formula	space group	theory	remark	directionally averaged hole effective mass (harmonic mean) [m0]
rhombohedral F6MnZr	No. 148	r²SCAN+rVV10	doubtful	1.886